DFT results

Task: estimate the r²SCAN result for a (111) slab of Cs2ZrTe3 (Cmcm).
Answer: surface energy 0.19 J/m²